1. orthorhombic TlY2PuO8 (space group Cmmm): r2SCAN avg. Bader charge (Tl) 1.64 e, avg. Bader charge (Y) 2.29 e, avg. Bader charge (Pu) 2.79 e, avg. Bader charge (O) -1.13 e